Computed values

SiGe in P-6m2, no. 187, uniaxial strain ∥ [11-20]: +2% by Tersoff (force field) => energy relative to the unstrained cell 3.840 meV/atom, uniaxial stress, positive in tension 2.899 GPa
Ga3AlO6 in Cm, no. 8, uniaxial strain ∥ [100]: +1.2% by DFT-PBEsol => energy relative to the unstrained cell 0.622 meV/atom, uniaxial stress, positive in tension 1.840 GPa
TaNbAl10 in P312, +2.25% biaxial strain in the (0001) plane, other dimensions held by PET-OMAD-S (machine-learned potential) => energy relative to the unstrained cell 11.03 meV/atom, mean in-plane stress, positive in tension 4.747 GPa
Co3NiFe4 in Im-3m, no. 229, -4.5% uniaxial deformation along [001], cell otherwise fixed by MACE-MPA-0 (machine-learned potential) => energy relative to the unstrained cell 20.30 meV/atom, uniaxial stress, positive in tension -12.82 GPa
VGe2As, two-dimensional structure, isotropic in-plane strain of -0.5% by MACE-MPA-0 (machine-learned potential) => energy relative to the unstrained cell 0.221 meV/atom, mean in-plane stress, positive in tension -0.229 N/m
MnFe2Ni3 in P4/mmm, no. 123, biaxially strained by +1% in the (001) plane by DFT-PBE (remark: doubtful) => energy relative to the unstrained cell -1.646 meV/atom, mean in-plane stress, positive in tension -2.881 GPa
In4Ga4S3Se5 in P3m1, no. 156, sheared by +2.25% between the [1-100] and [0001] axes by PET-OMat-S+D3(BJ) (machine-learned potential) => energy relative to the unstrained cell 0.327 meV/atom, shear stress 0.180 GPa
MgZnO2 in P3m1, no. 156, +1.5% equibiaxial strain in (11-20), other strain components zero by PBEsol+D3 => energy relative to the unstrained cell 4.444 meV/atom, mean in-plane stress, positive in tension 3.933 GPa
WCoGe in P-62m, -3% biaxial strain in the (10-10) plane, other dimensions held by DFT-PBEsol (remark: doubtful) => energy relative to the unstrained cell 44.20 meV/atom
Hf2S2SeTe in Pm, no. 6, -1.5% uniaxial deformation along [010], cell otherwise fixed by PBE+D3(BJ) => energy relative to the unstrained cell 2.168 meV/atom, uniaxial stress, positive in tension -1.730 GPa
W3Ag in P2/m, no. 10, biaxially strained by -0.5% in the (001) plane by EAM (force field) => energy relative to the unstrained cell 1.176 meV/atom, mean in-plane stress, positive in tension -2.243 GPa
PbGeSi14 in P-42m, -2% biaxial strain in the (100) plane by PET-MAD-S 1.6 (machine-learned potential) => energy relative to the unstrained cell 7.224 meV/atom, mean in-plane stress, positive in tension -2.810 GPa
MgZn4SeTe4 in Imm2, no. 44, uniaxial strain ∥ [001]: +1.2% by PET-MAD-S 1.6+D3(BJ) (machine-learned potential) => energy relative to the unstrained cell 0.534 meV/atom, uniaxial stress, positive in tension 0.507 GPa
SnSiGe2 in R3m, no. 160, biaxially strained by -0.5% in the (10-10) plane by PET-OMat-S (machine-learned potential) => energy relative to the unstrained cell 0.526 meV/atom, mean in-plane stress, positive in tension -0.628 GPa
BaSrZrSnO6 in F-43m, no. 216, biaxially strained by -2% in the (001) plane by rigid-ion Morse (force field) => energy relative to the unstrained cell 13.64 meV/atom, mean in-plane stress, positive in tension -8.087 GPa
Si4GeSn3 in P2, no. 3, -3% equibiaxial strain in (001), other strain components zero by MACE-MPA-0 (machine-learned potential) => energy relative to the unstrained cell 21.92 meV/atom, mean in-plane stress, positive in tension -4.905 GPa
Hg3Zn3S5Se in P3m1, -2% biaxial strain in the (0001) plane by MACE-MPA-0+D3(BJ) (machine-learned potential) => energy relative to the unstrained cell 5.658 meV/atom, mean in-plane stress, positive in tension -2.012 GPa
TaP in I41md, +3.38% shear strain between [100] and [001] by DFT-PBEsol => energy relative to the unstrained cell 6.253 meV/atom, shear stress 3.949 GPa
Fe2PtNi in P4mm, no. 99, uniaxial strain ∥ [001]: +1% by MACE-MPA-0 (machine-learned potential) => energy relative to the unstrained cell 0.817 meV/atom, uniaxial stress, positive in tension 2.045 GPa
L12 Ni3Fe in Pm-3m, no. 221, biaxially strained by -1.5% in the (001) plane by DFT (LDA) (remark: doubtful: it includes the strain energy of another functional's geometry) => energy relative to the unstrained cell -11.99 meV/atom
AlBNP in P-6m2, no. 187, sheared by +3% between the [1-100] and [11-20] axes by DFT (LDA) => energy relative to the unstrained cell 5.306 meV/atom, shear stress 4.082 GPa
nisbite (nickel diantimonide), +2.4% equibiaxial strain in (001), other strain components zero by MACE-MPA-0 (machine-learned potential) => energy relative to the unstrained cell 15.18 meV/atom, mean in-plane stress, positive in tension 4.378 GPa
cesium chloride (CsCl) in Pm-3m, no. 221, biaxially strained by -3% in the (110) plane by AM05 => energy relative to the unstrained cell 7.096 meV/atom, mean in-plane stress, positive in tension -1.187 GPa
Sn2Si3C4Ge in Cm, +3% biaxial strain in the (001) plane, other dimensions held by DFT-PBEsol => energy relative to the unstrained cell 21.65 meV/atom, mean in-plane stress, positive in tension 7.924 GPa
cubic barium chloride, +1.5% uniaxial deformation along [001], cell otherwise fixed by MACE-MPA-0 (machine-learned potential) => energy relative to the unstrained cell 1.092 meV/atom, uniaxial stress, positive in tension 0.679 GPa
rhombohedral KNbO3 in R3m, -1% biaxial strain in the (0001) plane by DFT-PBEsol => energy relative to the unstrained cell 2.529 meV/atom, mean in-plane stress, positive in tension -3.235 GPa
Nb3WO8 in Cmmm, no. 65, biaxially strained by -0.75% in the (100) plane by CHGNet 0.3.0 (machine-learned potential) (remark: doubtful: it relaxed to a cell whose proportions differ from the given one's by over 8%) => energy relative to the unstrained cell 1.381 meV/atom, mean in-plane stress, positive in tension -2.527 GPa
InGa5Te5Se, two-dimensional structure, isotropic in-plane strain of +0.75% by DFT-PBEsol => energy relative to the unstrained cell 0.768 meV/atom, mean in-plane stress, positive in tension 0.391 N/m
thortveitite-type indium disilicate, +2% equibiaxial strain in (001), other strain components zero by DFT-PBE => energy relative to the unstrained cell 9.534 meV/atom, mean in-plane stress, positive in tension 5.824 GPa
V2CN in P-3m1, +2% uniaxial strain along [0001] by CHGNet 0.3.0 (machine-learned potential) => energy relative to the unstrained cell 4.049 meV/atom, uniaxial stress, positive in tension 7.438 GPa
HfTiC2 in Pmmn, +2.25% biaxial strain in the (010) plane by SevenNet-l3i5 (machine-learned potential) => energy relative to the unstrained cell 19.52 meV/atom, mean in-plane stress, positive in tension 11.57 GPa
Cd3ZnSe4 in P3m1, no. 156, uniaxial strain ∥ [11-20]: +4.5% by Stillinger-Weber (force field) => energy relative to the unstrained cell 13.43 meV/atom, uniaxial stress, positive in tension 3.592 GPa